{"formula": "Ca8Ge7SiO24", "sg": "P-1", "xc": "r2SCANh", "ΔH_f [eV/atom]": -2.55}
{"formula": "Cr3Ni12Zn", "sg": "P4/mmm", "xc": "DFT (r2SCAN)", "charge-current spin polarization P_j (majority spin positive) [%]": 15, "lowest intraband plasma frequency over all polarization directions [eV]": 2.60, "ω_p (maximum over directions) [eV]": 3.74, "resistivity–mean free path product [10⁻¹⁶ Ω m²]": 11.1, "ρ_0λ along the optimal transport axis [10⁻¹⁶ Ω m²]": 9.5, "ρλ along the worst axis [10⁻¹⁶ Ω m²]": 16.4}
{"formula": "Zr3CTe", "sg": "Cmcm", "xc": "DFT (r2SCAN)", "compression modulus [GPa]": 132}
{"formula": "Ca3AlN3", "sg": "P21/c", "xc": "r2SCAN+rVV10", "elastic shear modulus [GPa]": 54, "Young's modulus E [GPa]": 139}
{"formula": "Mg5ZnO6", "sg": "C2/m", "xc": "DFT (r2SCAN)", "elastic shear modulus [GPa]": 122, "Young's modulus E [GPa]": 295}
{"formula": "Hf2TiN3", "sg": "P-3m1", "xc": "DFT (r2SCAN)", "ΔH_f [eV/atom]": -1.88}
{"formula": "B2 ruthenium monosilicide", "case": "(110) face", "xc": "DFT (r2SCAN)", "specific surface energy [J m-2]": 1.68}
{"formula": "Ag2Al2Se3S", "sg": "C2", "xc": "DD-r2SCANH with spin-orbit coupling", "theoretical band gap [eV]": 2.99}
{"formula": "V6Si5", "sg": "Ibam", "case": "(010) face", "xc": "DFT (PBEsol)", "work function φ [eV]": 4.52}
{"formula": "Sc5Hf5Si6", "sg": "Amm2", "xc": "DFT (r2SCAN)", "compression modulus [GPa]": 110}
{"formula": "Ga2AlAsTe3", "sg": "P2221", "xc": "DFT (r2SCAN)", "net magnetic moment μ [μB/atom]": 0.00}
{"formula": "CuNbO3", "sg": "C2/m", "case": "face: (0 0 1)", "xc": "r2SCAN+U", "Wulff area ratio A_{hkl}/A_total for the dominant form [%]": 46, "ECS flatness": 1.056, "equilibrium crystal shape (ECS) sphericity Ψ": 0.89, "E_form (5 nm NP) [eV/atom]": -2.172, "relative area of the {001} form in the equilibrium morphology [%]": 6}
{"formula": "rubidium niobate", "sg": "C2/m", "xc": "DFT (r2SCAN)", "elastic shear modulus [GPa]": 22, "Young's modulus E [GPa]": 60}
{"formula": "CoZr15O32", "sg": "P1", "case": "(01-1) face", "xc": "DFT (r2SCAN)", "specific surface energy [J m-2]": 1.41}
{"formula": "Ni3Pt2", "sg": "P-1", "xc": "DFT (r2SCAN)", "compression modulus [GPa]": 220}
{"formula": "ZnNiTe3O8", "sg": "C2", "case": "(111) face", "xc": "the study of adsorption in HSE06+D4 (starting from r2SCAN's structures)", "OH adsorption energy (HSE06+D4) [eV]": 1.57}
{"formula": "Fe3AlSi2", "sg": "P-3m1", "xc": "DFT (r2SCAN)", "volume per atom [A^3/atom]": 10.5}
{"formula": "ZnTi4N3", "sg": "P6_3/mmc", "xc": "DFT-LDA", "net magnetic moment μ [μB/atom]": 0.00}
{"formula": "La2Ni", "sg": "Pnma", "xc": "DFT (PBEsol)", "net magnetic moment μ [μB/atom]": 0.00}
{"formula": "Cd5Al2Te8", "sg": "I-4m2", "xc": "r2SCAN+rVV10", "density [g/cm^3]": 5.44, "energy above the convex hull of competing phases [meV per atom]": 15, "E_coh per atom [eV/atom]": 2.80}
{"formula": "AgScSe2", "sg": "P3m1", "xc": "r2SCAN+rVV10", "elastic shear modulus [GPa]": 14, "Young's modulus E [GPa]": 39}
{"formula": "TiCrAs", "sg": "P-62m", "xc": "DFT (PBEsol)", "elastic shear modulus [GPa]": 101, "Young's modulus E [GPa]": 258}
{"formula": "YIn2Se4", "sg": "R-3m", "xc": "rev-vdW-DF2", "theoretical band gap [eV]": 0.00}
{"formula": "cadmium diarsenide", "sg": "I4_122", "xc": "HSE06+D3", "theoretical band gap [eV]": 0.93, "lab value": "band gap = 1.0 eV (approximate value, crystalline)"}
{"formula": "Ni7BeSi16", "sg": "Fm-3m", "xc": "DFT (r2SCAN)", "net magnetic moment μ [μB/atom]": 0.00}
{"formula": "pyroxene-type BiGaO3", "case": "(010) face", "xc": "band alignment in G0W0 (on r2SCAN's bands)", "remark": "about 1.7 eV less on a face of like energy", "G₀W₀ CBO vs. GaAs at the lowest-energy facet [eV]": 1.79}
{"formula": "ordered PbSe0.25S0.75", "sg": "R-3m", "case": "(01-18) face", "xc": "r2SCAN+rVV10", "specific surface energy [J m-2]": 0.38}
{"formula": "Y2PbO", "sg": "P4/nmm", "xc": "DFT (r2SCAN)", "net magnetic moment μ [μB/atom]": 0.00}
{"formula": "Sc3GaO6", "sg": "R-3", "xc": "hybrid DFT (HSE06)", "theoretical direct band gap [eV]": 6.40}
{"formula": "Li2CuGe", "sg": "F-43m", "xc": "DFT (r2SCAN)", "elastic shear modulus [GPa]": 48, "Young's modulus E [GPa]": 116}
{"formula": "VCu63", "sg": "Fm-3m", "xc": "DFT (r2SCAN)", "net magnetic moment μ [μB/atom]": 0.05}
{"formula": "LiSc3O4", "sg": "Pm-3m", "case": "(310) face", "xc": "r2SCAN+rVV10", "specific surface energy [J m-2]": 1.71}